Relaxed structures from a DFT study of Ca on Al's site next to Ca on Al's site in Al2O3 (R-3c)

They can include metastable forms and reference structures, such as a clean host or a free molecule. Learned potentials proposed many of the starting structures, and made any amorphous part.

A periodic cell (Al74Ca2O114, charge -1, net moment 1 μB), relaxed in DD-r2SCAN (32.2% exact exchange):
190
Lattice="4.7188 10.8976 -4.2966 7.0782 -9.5354 -4.2966 -11.797 -1.3622 -4.2966" pbc="T T T"
O -0.721 -1.465 -11.816
O 1.635 0.105 -11.828
O -0.916 1.361 -11.83
Al -0.002 0.005 -10.978
Al 0.009 -2.706 -10.492
Al -2.36 1.371 -10.504
Al 2.378 1.354 -10.504
O -3.793 -4.098 -9.68
O 0.954 -4.053 -9.655
O 3.092 -2.822 -9.666
O -1.636 -2.715 -9.686
O 5.44 -1.254 -9.67
O -3.982 -1.248 -9.683
O 0.734 -1.233 -9.67
O -1.433 0.031 -9.672
O 3.274 -0.005 -9.664
O -3.982 1.25 -9.671
O 5.439 1.246 -9.661
O 0.733 1.267 -9.696
O -1.642 2.837 -9.668
O 3.083 2.838 -9.694
O -3.806 4.081 -9.663
O 0.919 4.082 -9.688
O -1.648 5.343 -9.651
O -1.463 -5.024 -9.631
Al -4.789 -5.405 -8.808
Al 0.065 -5.416 -8.815
Al 2.364 -1.351 -8.82
Al 7.071 -1.361 -8.834
Al -2.352 -1.315 -8.831
Al -4.708 2.712 -8.834
Al 0.002 2.725 -8.838
Al 4.712 2.723 -8.835
Al -2.361 6.809 -8.826
Al 2.361 -4.056 -8.353
Al -4.714 -0.023 -8.354
Al 9.443 -0.005 -8.357
Al -2.358 4.091 -8.351
Al 2.36 4.077 -8.36
Al -4.727 8.142 -8.357
Al -4.775 -8.148 -8.325
Al -2.307 -4.038 -8.344
Al 0.018 0.015 -8.349
Al 4.711 0.01 -8.341
O -3.071 -8.266 -7.59
O -0.748 -6.719 -7.606
O -3.254 -5.466 -7.579
O -0.739 1.485 -7.552
O 4.011 4 -7.564
O -0.904 -9.572 -7.484
O -5.482 -6.697 -7.451
O 1.447 -5.445 -7.522
O -5.447 -4.208 -7.515
O -0.691 -4.173 -7.466
O 3.957 -4.177 -7.508
O -3.049 -2.614 -7.513
O 1.639 -2.599 -7.516
O 6.345 -2.614 -7.526
O -5.527 -1.442 -7.542
O 3.812 -1.37 -7.536
O 8.523 -1.366 -7.527
O -0.9 -1.341 -7.511
O -7.473 -0.16 -7.495
O -3.071 -0.107 -7.522
O 1.645 -0.1 -7.524
O 6.358 -0.112 -7.523
O -5.375 1.481 -7.523
O 3.994 1.488 -7.531
O 8.714 1.468 -7.523
O -3.257 2.736 -7.516
O 1.437 2.724 -7.546
O 6.165 2.724 -7.53
O -5.432 3.978 -7.516
O -0.726 3.985 -7.539
O 8.698 3.971 -7.51
O -7.792 5.566 -7.535
O -3.086 5.558 -7.514
O 1.641 5.56 -7.543
O -5.63 6.805 -7.502
O -0.917 6.806 -7.525
O -3.084 8.056 -7.523
Al -7.106 -6.813 -6.663
Al -2.352 -6.811 -6.692
Al 2.341 -6.822 -6.683
Al -4.675 -2.753 -6.682
Al 0.016 -2.703 -6.663
Al 4.709 -2.711 -6.679
Al 9.471 -2.676 -6.662
Al -6.996 1.355 -6.699
Al -2.35 1.366 -6.687
Al 7.076 1.365 -6.681
Al 0.003 5.449 -6.705
Al -4.715 5.451 -6.675
Al 4.718 5.453 -6.694
Al -2.349 9.515 -6.667
Al 2.357 1.375 -6.603
Al 2.344 -9.539 -6.203
Al -4.737 -5.469 -6.201
Al 0.001 -5.427 -6.203
Al 4.654 -5.422 -6.201
Al -7.003 -1.367 -6.205
Al -2.341 -1.361 -6.206
Al 7.084 -1.363 -6.211
Al 2.368 -1.339 -6.203
Al -4.697 2.726 -6.212
Al -0.003 2.731 -6.225
Al 4.717 2.735 -6.221
Al -2.363 6.812 -6.208
Al 2.351 6.823 -6.224
Al 7.067 6.79 -6.203
Ca -9.424 2.741 -5.787
O 3.077 2.721 -5.472
O 3.051 -8.071 -5.363
O 5.505 -6.856 -5.384
O 0.895 -6.812 -5.395
O -1.638 -5.564 -5.397
O 3.047 -5.558 -5.366
O -8.718 -4.008 -5.362
O -3.985 -4.001 -5.388
O 0.726 -3.976 -5.356
O 5.379 -3.952 -5.356
O -6.142 -2.745 -5.364
O -1.443 -2.727 -5.371
O 3.251 -2.714 -5.361
O -8.708 -1.529 -5.393
O -3.955 -1.5 -5.352
O 0.716 -1.482 -5.377
O 5.453 -1.479 -5.377
O -1.642 0.115 -5.372
O 3.142 0.086 -5.43
O -8.35 1.04 -5.398
O 0.838 1.349 -5.443
O -3.785 1.368 -5.368
O 5.658 1.367 -5.391
O -6.353 2.611 -5.388
O -1.641 2.631 -5.376
O -4.002 4.202 -5.371
O 0.706 4.237 -5.43
O 5.469 4.203 -5.399
O -1.469 5.453 -5.378
O 3.289 5.487 -5.399
O 0.705 6.72 -5.399
O 5.446 6.694 -5.366
O 3.07 8.279 -5.365
O 0.91 9.538 -5.368
O 7.446 -5.558 -5.3
O -6.219 0.059 -5.34
Al 0.005 -0.003 -4.551
Al 4.733 0.002 -4.553
Al 2.388 4.155 -4.587
Al 4.677 -8.2 -4.532
Al -2.352 -4.092 -4.545
Al 2.345 -4.081 -4.523
Al -9.427 -0.081 -4.527
Al -4.653 -0.019 -4.52
Al -2.385 4.09 -4.535
Al 4.708 8.153 -4.523
Al 2.348 -6.812 -4.059
Al -4.72 -2.733 -4.059
Al 4.691 -2.714 -4.056
Al -7.043 1.28 -4.08
Al -2.353 1.375 -4.067
Al -0.049 5.45 -4.099
Al 4.736 5.426 -4.062
Al -0.01 -2.712 -4.047
Ca 2.349 1.462 -3.729
O 1.339 3.251 -3.268
O 3.857 4.024 -3.312
O 1.602 5.396 -3.325
O 1.634 -5.35 -3.223
O -0.917 -4.085 -3.234
O 3.793 -4.09 -3.215
O 1.624 -2.875 -3.206
O -3.095 -2.849 -3.223
O -5.424 -1.271 -3.198
O -0.81 -1.281 -3.233
O 3.997 -1.261 -3.218
O 1.297 -0.236 -3.182
O -3.271 0.011 -3.215
O -5.438 1.243 -3.211
O -0.721 1.272 -3.227
O -3.117 2.836 -3.233
O -1.016 4.129 -3.226
Al -2.388 -1.372 -2.384
Al 2.359 -1.416 -2.372
Al -0.173 2.781 -2.325
Al -0.017 -0.049 -1.919
O 0.755 1.495 -1.155
O -1.644 -0.117 -1.07
O 0.898 -1.393 -1.027

A periodic cell (Al74Ca2O114, charge -2), relaxed in DD-r2SCAN (32.2% exact exchange):
190
Lattice="4.7188 10.8976 -4.2966 7.0782 -9.5354 -4.2966 -11.797 -1.3622 -4.2966" pbc="T T T"
O -0.729 -1.469 -11.809
O 1.636 0.119 -11.835
O -0.903 1.366 -11.83
Al 0.005 0.004 -10.982
Al 0.02 -2.725 -10.502
Al -2.357 1.36 -10.508
Al 2.366 1.367 -10.506
O -1.628 -5.341 -9.674
O -3.794 -4.083 -9.656
O 0.917 -4.086 -9.655
O -1.605 -2.851 -9.664
O 3.075 -2.833 -9.674
O -3.87 -1.304 -9.694
O 0.724 -1.253 -9.677
O 5.435 -1.249 -9.681
O -1.429 0.001 -9.678
O 3.259 -0.027 -9.718
O 0.724 1.25 -9.689
O 5.426 1.249 -9.688
O -3.982 1.255 -9.673
O -1.636 2.839 -9.682
O 3.077 2.845 -9.697
O -3.769 4.111 -9.658
O 0.904 4.084 -9.682
O -1.629 5.35 -9.661
Al 0.005 -5.452 -8.829
Al -4.727 -5.433 -8.814
Al -2.31 -1.378 -8.831
Al 2.356 -1.36 -8.835
Al 7.066 -1.352 -8.832
Al -4.669 2.747 -8.818
Al -0.006 2.721 -8.839
Al 4.708 2.721 -8.756
Al -2.364 6.816 -8.83
Al -4.714 -8.157 -8.352
Al -2.35 -4.1 -8.356
Al -4.682 -0.07 -8.352
Al 0.005 0.009 -8.356
Al 4.696 0.006 -8.363
Al 9.435 0.004 -8.359
Al -2.347 4.105 -8.357
Al 2.355 4.078 -8.356
Al -4.731 8.175 -8.358
Al 2.355 -4.086 -8.35
O 3.81 -1.396 -7.558
O 3.901 1.429 -7.63
O -0.77 1.476 -7.572
O 1.386 2.719 -7.575
O 6.244 2.676 -7.608
O 3.994 4.071 -7.625
O -0.918 -9.536 -7.543
O -3.078 -8.283 -7.536
O -5.45 -6.704 -7.502
O -0.724 -6.71 -7.542
O 1.446 -5.457 -7.525
O -3.272 -5.448 -7.517
O -5.441 -4.219 -7.509
O -0.714 -4.209 -7.527
O 3.975 -4.191 -7.508
O -3.046 -2.64 -7.502
O 1.634 -2.626 -7.524
O 6.351 -2.61 -7.517
O -5.528 -1.456 -7.48
O -0.901 -1.367 -7.524
O 8.527 -1.349 -7.528
O -3.064 -0.126 -7.517
O 1.63 -0.134 -7.543
O 6.36 -0.13 -7.54
O -5.398 1.488 -7.547
O 8.736 1.475 -7.528
O -3.255 2.742 -7.516
O -5.421 4.006 -7.466
O -0.741 3.99 -7.524
O 8.724 3.98 -7.527
O -7.785 5.572 -7.511
O -3.085 5.572 -7.52
O 1.621 5.557 -7.524
O -5.624 6.821 -7.496
O -0.926 6.814 -7.518
O -3.088 8.072 -7.539
Al -7.08 -6.812 -6.679
Al -2.357 -6.814 -6.682
Al 2.355 -6.814 -6.68
Al -4.675 -2.772 -6.663
Al 0.006 -2.738 -6.68
Al 4.718 -2.724 -6.683
Al 9.449 -2.686 -6.685
Al 7.094 1.345 -6.7
Al -7.019 1.385 -6.681
Al -2.358 1.357 -6.687
Al 2.313 1.367 -6.651
Al -4.709 5.464 -6.666
Al -0.018 5.455 -6.68
Al 4.72 5.453 -6.7
Al -2.364 9.542 -6.685
Al 2.34 -9.521 -6.199
Al -4.72 -5.465 -6.204
Al -0.003 -5.467 -6.201
Al 4.695 -5.437 -6.208
Al -7.006 -1.356 -6.222
Al -2.36 -1.376 -6.207
Al 2.37 -1.355 -6.219
Al 7.094 -1.356 -6.202
Al -4.7 2.744 -6.21
Al -0.002 2.715 -6.212
Al -9.476 2.764 -6.207
Al -2.369 6.824 -6.209
Al 2.352 6.812 -6.208
Al 7.062 6.795 -6.202
Ca 4.688 2.695 -5.92
O 3.178 0.073 -5.47
O 0.755 1.252 -5.496
O 2.702 2.729 -5.462
O 3.109 -8.057 -5.401
O 0.921 -6.822 -5.39
O 5.623 -6.803 -5.37
O 3.078 -5.559 -5.373
O -1.657 -5.545 -5.41
O -8.717 -3.977 -5.374
O -3.998 -3.991 -5.367
O 0.717 -3.998 -5.373
O 5.434 -3.992 -5.36
O -6.159 -2.735 -5.356
O -1.45 -2.742 -5.383
O 3.268 -2.735 -5.372
O -8.711 -1.452 -5.429
O 0.713 -1.514 -5.388
O 5.464 -1.537 -5.366
O -1.675 0.096 -5.371
O -8.529 1.351 -5.424
O -3.809 1.368 -5.377
O -6.346 2.615 -5.378
O -1.65 2.619 -5.373
O -3.989 4.204 -5.356
O 0.631 4.253 -5.374
O -1.484 5.476 -5.364
O 3.274 5.47 -5.375
O 0.703 6.725 -5.385
O 5.431 6.798 -5.38
O 3.059 8.288 -5.359
O 0.901 9.547 -5.375
O 7.779 -5.529 -5.307
O -3.979 -1.489 -5.346
O -6.321 0.116 -5.334
O 5.847 1.087 -5.338
O 5.585 4.463 -5.326
Al -0.034 -0.046 -4.557
Al 4.72 -8.173 -4.537
Al -2.359 -4.097 -4.534
Al 2.349 -4.096 -4.531
Al 4.758 -0.065 -4.541
Al -9.438 0.001 -4.549
Al -4.699 -0.003 -4.522
Al -2.362 4.095 -4.53
Al 2.272 4.145 -4.542
Al 4.701 8.192 -4.522
Al 2.358 -6.83 -4.066
Al -4.728 -2.726 -4.052
Al -0.011 -2.727 -4.054
Al 4.716 -2.744 -4.061
Al -7.068 1.351 -4.064
Al -2.357 1.366 -4.064
Al -0.022 5.472 -4.056
Al 4.749 5.483 -4.065
Ca 2.325 1.371 -3.803
O 3.817 4.068 -3.27
O 1.651 -5.341 -3.234
O -0.927 -4.079 -3.228
O 3.809 -4.09 -3.218
O 1.634 -2.876 -3.226
O -3.107 -2.849 -3.217
O -5.442 -1.254 -3.219
O -0.833 -1.3 -3.245
O 3.997 -1.26 -3.231
O 1.262 -0.279 -3.187
O -3.286 0.009 -3.223
O 4.323 1.244 -3.227
O -5.441 1.256 -3.221
O -0.728 1.255 -3.222
O -3.09 2.836 -3.226
O 1.465 3.132 -3.152
O -0.966 4.122 -3.21
O 1.638 5.456 -3.245
Al -2.404 -1.373 -2.388
Al 2.351 -1.417 -2.377
Al -0.063 2.762 -2.364
Al -0.026 -0.044 -1.919
O -1.644 -0.112 -1.075
O 0.732 1.473 -1.116
O 0.903 -1.365 -1.018

A periodic cell (Al74Ca2O114), relaxed in r2SCAN:
190
Lattice="4.7594 10.9914 -4.332 7.1392 -9.6175 -4.332 -11.8986 -1.3739 -4.332" pbc="T T T"
O -0.721 -1.474 -11.91
O 1.648 0.113 -11.933
O -0.921 1.38 -11.935
Al -0.001 0.021 -11.072
Al -2.26 -3.907 -10.921
Al 0.066 -2.692 -10.568
Al -2.384 1.388 -10.587
Al 2.406 1.36 -10.589
Ca -2.35 -6.84 -9.973
O -3.798 -4.136 -9.786
O -4.007 -1.266 -9.76
O -1.439 0.043 -9.75
O -4.02 1.257 -9.752
O 0.744 1.286 -9.784
O -1.658 2.864 -9.752
O 3.113 2.861 -9.78
O 0.93 4.12 -9.773
O -1.465 -5.026 -9.699
O 0.967 -4.077 -9.732
O 3.121 -2.846 -9.744
O -1.6 -2.688 -9.734
O 5.497 -1.277 -9.748
O 0.759 -1.222 -9.745
O 3.313 -0.007 -9.745
O 5.492 1.25 -9.74
O -3.844 4.117 -9.743
O -1.665 5.393 -9.731
Al 0.082 -5.457 -8.886
Al -4.839 -5.441 -8.885
Al 2.399 -1.357 -8.886
Al 7.138 -1.386 -8.904
Al -2.369 -1.298 -8.886
Al -4.756 2.735 -8.914
Al 0.002 2.75 -8.923
Al 4.755 2.74 -8.915
Al -2.383 6.869 -8.905
Al -4.824 -8.201 -8.376
Al 2.379 -4.082 -8.417
Al -4.764 -0.024 -8.42
Al 0.026 0.02 -8.413
Al 4.762 0.007 -8.41
Al 9.532 0 -8.431
Al -2.386 4.124 -8.423
Al 2.383 4.105 -8.429
Al -4.763 8.215 -8.43
Al -2.315 -4.077 -8.346
O -3.095 -8.324 -7.674
O -0.772 -6.778 -7.7
O -3.274 -5.519 -7.654
O -0.914 -9.655 -7.551
O 1.456 -5.491 -7.582
O -5.484 -4.238 -7.586
O 3.986 -4.214 -7.57
O 6.41 -2.662 -7.587
O -3.075 -2.633 -7.57
O 1.654 -2.615 -7.575
O -5.585 -1.446 -7.599
O 3.852 -1.38 -7.595
O 8.619 -1.401 -7.581
O -0.906 -1.341 -7.561
O -3.103 -0.106 -7.58
O 1.663 -0.098 -7.582
O 6.428 -0.129 -7.584
O -5.437 1.495 -7.592
O -0.745 1.497 -7.614
O 4.037 1.495 -7.597
O 8.794 1.476 -7.585
O 1.455 2.74 -7.614
O 6.222 2.743 -7.594
O -3.294 2.757 -7.583
O -5.486 4.014 -7.578
O -0.736 4.012 -7.616
O 4.043 4.034 -7.62
O 8.771 4.004 -7.571
O -7.877 5.617 -7.588
O -3.113 5.606 -7.578
O 1.659 5.605 -7.604
O -5.678 6.864 -7.562
O -0.915 6.861 -7.578
O -3.106 8.124 -7.585
O -5.532 -6.744 -7.507
O -0.689 -4.205 -7.511
Al -7.078 1.376 -6.775
Al 0.007 5.475 -6.79
Al 4.766 5.502 -6.753
Al -7.174 -6.869 -6.721
Al -2.368 -6.874 -6.738
Al 2.351 -6.889 -6.741
Al -4.72 -2.767 -6.734
Al 0.023 -2.714 -6.711
Al 4.745 -2.736 -6.731
Al -2.378 1.38 -6.745
Al 2.383 1.373 -6.654
Al 7.145 1.371 -6.737
Al -4.75 5.492 -6.733
Al -2.365 9.596 -6.726
Al 2.368 -9.627 -6.251
Al 4.67 -5.464 -6.252
Al -7.066 -1.374 -6.26
Al 7.137 -1.374 -6.256
Al -4.749 2.741 -6.268
Al -0.014 2.736 -6.295
Al 4.779 2.746 -6.285
Al -2.388 6.87 -6.265
Al 2.37 6.894 -6.277
Al -4.785 -5.513 -6.244
Al 0.009 -5.463 -6.24
Al -2.358 -1.368 -6.241
Al 2.39 -1.348 -6.243
Al 7.125 6.855 -6.248
O 3.151 0.092 -5.463
O -8.428 1.034 -5.467
O 0.854 1.38 -5.472
O 3.124 2.712 -5.525
O 0.714 4.243 -5.505
O 3.073 -8.144 -5.408
O 0.896 -6.873 -5.443
O 5.537 -6.907 -5.423
O -1.649 -5.613 -5.444
O 3.063 -5.607 -5.409
O -8.796 -4.041 -5.404
O -4.016 -4.037 -5.434
O 0.734 -4.003 -5.392
O 5.423 -3.984 -5.405
O -6.194 -2.768 -5.408
O -1.456 -2.747 -5.407
O 3.279 -2.736 -5.403
O -8.782 -1.545 -5.437
O -3.988 -1.514 -5.391
O 0.725 -1.491 -5.417
O 5.498 -1.491 -5.421
O -6.276 0.06 -5.388
O -1.651 0.121 -5.409
O -3.823 1.376 -5.416
O 5.709 1.37 -5.439
O -6.423 2.636 -5.442
O -1.665 2.649 -5.431
O -4.053 4.233 -5.419
O 5.503 4.24 -5.445
O -1.502 5.477 -5.44
O 3.301 5.554 -5.431
O 0.732 6.729 -5.387
O 5.485 6.751 -5.403
O 3.1 8.355 -5.409
O 0.924 9.609 -5.406
O 7.493 -5.597 -5.342
Al 2.456 4.156 -4.75
Al 4.712 -8.27 -4.57
Al -2.37 -4.129 -4.584
Al 2.365 -4.113 -4.556
Al -9.507 -0.087 -4.571
Al -4.697 -0.02 -4.561
Al 0.019 0.004 -4.594
Al 4.749 0.009 -4.592
Al -2.44 4.098 -4.581
Al 4.75 8.231 -4.566
Al -0.147 5.467 -4.181
Al 2.368 -6.87 -4.091
Al -4.761 -2.756 -4.089
Al -0.009 -2.732 -4.073
Al 4.729 -2.734 -4.086
Al -7.101 1.282 -4.125
Al -2.373 1.382 -4.101
Al 4.771 5.477 -4.08
Ca 2.322 1.554 -3.693
O -0.926 -4.12 -3.255
O -0.808 -1.28 -3.257
O -0.711 1.309 -3.259
O -3.159 2.852 -3.264
O -1.057 4.141 -3.265
O 3.858 4.071 -3.347
O 1.438 5.009 -3.287
O 1.648 -5.394 -3.248
O 3.825 -4.123 -3.241
O -3.126 -2.878 -3.237
O 1.637 -2.894 -3.227
O -5.468 -1.284 -3.223
O 4.035 -1.273 -3.244
O 1.324 -0.218 -3.215
O -3.297 0.01 -3.24
O -5.49 1.249 -3.24
O 4.327 1.215 -3.235
O 1.38 3.514 -3.245
Al -2.404 -1.378 -2.408
Al 2.384 -1.42 -2.4
Al -0.212 2.821 -2.316
Al -0.01 -0.045 -1.941
O 0.778 1.534 -1.205
O -1.653 -0.111 -1.083
O 0.907 -1.397 -1.037

A periodic cell (Al74Ca2O114, charge -1, net moment 1 μB), relaxed in r2SCAN:
190
Lattice="4.7594 10.9914 -4.332 7.1392 -9.6175 -4.332 -11.8986 -1.3739 -4.332" pbc="T T T"
O -0.726 -1.477 -11.913
O 1.65 0.106 -11.924
O -0.923 1.374 -11.928
Al -0.002 0.007 -11.07
Al 0.014 -2.727 -10.576
Al -2.38 1.383 -10.589
Al 2.398 1.367 -10.588
O -3.826 -4.13 -9.758
O -1.647 -2.739 -9.765
O -4.016 -1.259 -9.761
O -1.445 0.03 -9.752
O -4.016 1.26 -9.751
O 0.739 1.277 -9.774
O 3.109 2.862 -9.772
O 0.926 4.117 -9.766
O -1.485 -5.075 -9.706
O 0.961 -4.089 -9.734
O 3.118 -2.847 -9.745
O 5.487 -1.265 -9.749
O 0.741 -1.243 -9.748
O 3.303 -0.005 -9.743
O 5.487 1.257 -9.74
O -1.656 2.862 -9.748
O -3.839 4.117 -9.742
O -1.662 5.39 -9.731
Al -4.827 -5.454 -8.882
Al 0.061 -5.464 -8.889
Al 2.385 -1.362 -8.894
Al 7.131 -1.368 -8.905
Al -2.371 -1.327 -8.905
Al -4.75 2.736 -8.909
Al 0.001 2.748 -8.912
Al 4.753 2.747 -8.909
Al -2.382 6.867 -8.901
Al -4.814 -8.219 -8.4
Al -2.329 -4.078 -8.404
Al 2.381 -4.092 -8.419
Al -4.754 -0.023 -8.42
Al 0.018 0.015 -8.414
Al 4.751 0.011 -8.408
Al 9.526 -0.001 -8.425
Al -2.379 4.125 -8.419
Al 2.38 4.111 -8.427
Al -4.768 8.214 -8.424
O -0.752 -6.775 -7.661
O -3.098 -8.339 -7.647
O -3.285 -5.51 -7.634
O 1.46 -5.492 -7.584
O -5.494 -4.244 -7.577
O 3.993 -4.215 -7.57
O -3.076 -2.637 -7.574
O 1.653 -2.622 -7.578
O 6.398 -2.635 -7.588
O -5.577 -1.453 -7.603
O -0.908 -1.354 -7.572
O 3.845 -1.382 -7.598
O 8.596 -1.371 -7.585
O -7.541 -0.161 -7.554
O -3.098 -0.109 -7.584
O 1.66 -0.102 -7.586
O 6.412 -0.112 -7.584
O -5.424 1.493 -7.584
O -0.747 1.497 -7.615
O 4.029 1.499 -7.592
O 8.789 1.482 -7.585
O 1.448 2.748 -7.607
O 6.219 2.748 -7.592
O -3.286 2.759 -7.578
O -5.48 4.012 -7.58
O -0.734 4.018 -7.601
O 4.046 4.033 -7.627
O 8.775 4.006 -7.573
O -7.856 5.616 -7.594
O -3.112 5.606 -7.576
O 1.654 5.607 -7.604
O -5.677 6.864 -7.563
O -0.924 6.865 -7.585
O -3.11 8.125 -7.584
O -0.912 -9.653 -7.545
O -5.528 -6.755 -7.514
O -0.698 -4.21 -7.527
Al -7.059 1.369 -6.755
Al 0.002 5.493 -6.765
Al 4.758 5.496 -6.751
Al -7.165 -6.871 -6.721
Al -2.374 -6.871 -6.75
Al 2.363 -6.879 -6.74
Al -4.717 -2.776 -6.738
Al 0.016 -2.727 -6.719
Al 4.749 -2.736 -6.735
Al 9.559 -2.682 -6.708
Al -2.37 1.377 -6.743
Al 2.377 1.387 -6.659
Al 7.137 1.377 -6.738
Al -4.756 5.497 -6.732
Al -2.37 9.598 -6.724
Al 2.365 -9.62 -6.252
Al 0 -5.475 -6.251
Al -7.065 -1.378 -6.253
Al -2.362 -1.374 -6.254
Al 2.387 -1.353 -6.252
Al 7.142 -1.375 -6.257
Al -4.739 2.75 -6.262
Al -0.003 2.752 -6.272
Al 4.756 2.758 -6.269
Al 7.128 6.849 -6.253
Al -2.385 6.871 -6.257
Al 2.376 6.878 -6.271
Al -4.777 -5.517 -6.249
Al 4.702 -5.473 -6.249
Ca -9.508 2.765 -5.878
O 3.169 0.084 -5.477
O 0.845 1.355 -5.493
O 3.105 2.739 -5.517
O 0.707 4.277 -5.473
O 3.08 -8.14 -5.408
O 0.905 -6.871 -5.438
O 5.563 -6.916 -5.433
O -1.653 -5.612 -5.44
O 3.077 -5.607 -5.41
O -8.794 -4.042 -5.406
O -4.021 -4.035 -5.431
O 0.732 -4.011 -5.4
O 5.428 -3.986 -5.401
O -6.196 -2.768 -5.407
O -1.457 -2.751 -5.414
O 3.28 -2.738 -5.405
O -8.784 -1.539 -5.437
O -3.991 -1.512 -5.395
O 0.722 -1.496 -5.421
O 5.498 -1.492 -5.42
O -6.278 0.062 -5.382
O -1.657 0.115 -5.417
O -8.425 1.063 -5.436
O -3.819 1.379 -5.412
O 5.706 1.378 -5.434
O -6.408 2.635 -5.432
O -1.655 2.652 -5.42
O -4.036 4.238 -5.416
O 5.516 4.238 -5.445
O -1.483 5.501 -5.423
O 3.315 5.526 -5.442
O 0.712 6.78 -5.442
O 5.491 6.751 -5.411
O 3.096 8.349 -5.407
O 0.918 9.621 -5.412
O 7.521 -5.604 -5.345
Al 4.721 -8.267 -4.574
Al -2.373 -4.128 -4.583
Al 2.366 -4.118 -4.562
Al -9.51 -0.077 -4.565
Al -4.696 -0.019 -4.559
Al 0.004 -0.003 -4.589
Al 4.773 0.002 -4.59
Al -2.406 4.124 -4.574
Al 2.396 4.174 -4.615
Al 4.749 8.224 -4.562
Al 2.369 -6.871 -4.091
Al -4.761 -2.756 -4.09
Al -0.011 -2.737 -4.078
Al 4.732 -2.738 -4.087
Al -7.106 1.296 -4.109
Al -2.373 1.385 -4.097
Al -0.057 5.497 -4.134
Al 4.773 5.473 -4.097
Ca 2.369 1.467 -3.766
O 1.629 5.5 -3.383
O 1.649 -5.396 -3.25
O -0.926 -4.123 -3.259
O -0.817 -1.296 -3.258
O -0.731 1.276 -3.254
O -3.142 2.861 -3.26
O 1.356 3.252 -3.303
O 3.891 4.062 -3.341
O -1.021 4.167 -3.254
O 3.826 -4.125 -3.241
O -3.123 -2.875 -3.248
O 1.639 -2.9 -3.232
O -5.471 -1.281 -3.224
O 4.031 -1.271 -3.245
O 1.307 -0.239 -3.207
O -3.3 0.009 -3.241
O -5.485 1.255 -3.237
Al -2.409 -1.385 -2.406
Al 2.378 -1.427 -2.394
Al -0.148 2.804 -2.364
Al -0.017 -0.049 -1.932
O 0.76 1.502 -1.157
O -1.659 -0.12 -1.079
O 0.907 -1.405 -1.034
